Simulation summary

Pb4Sn2Ta2O13 [Imm2]; r²SCAN shifted to the HSE06 gap; calculated absorption onset energy minus bandgap 0.74 eV; energy at which direct absorption first reaches 10 per micrometre 4.08 eV; direct-transition absorption coefficient α(589 nm) 0.00 per μm; photovoltaic efficiency limit of a 0.5 μm film from direct optical transitions 2.4 %
RuSbAs [P2₁/c]; r²SCAN shifted to the HSE06 gap; calculated absorption onset energy minus bandgap 0.47 eV; energy at which direct absorption first reaches 10 per micrometre 1.47 eV; direct-transition absorption coefficient α(589 nm) 22 per μm; photovoltaic efficiency limit of a 0.5 μm film from direct optical transitions 16.4 %
K2NaP [P63/mmc]; r²SCAN+rVV10 shifted to the HSE06 gap; calculated absorption onset energy minus bandgap 0.21 eV; energy at which direct absorption first reaches 10 per micrometre 2.20 eV; direct-transition absorption coefficient α(589 nm) 8.6 per μm; photovoltaic efficiency limit of a 0.5 μm film from direct optical transitions 25.5 %
KPdPaTe3 [Cmcm]; r²SCAN+rVV10 shifted to the HSE06 gap; calculated absorption onset energy minus bandgap 0.40 eV; energy at which direct absorption first reaches 10 per micrometre 1.77 eV; direct-transition absorption coefficient α(589 nm) 30 per μm; photovoltaic efficiency limit of a 0.5 μm film from direct optical transitions 22.2 %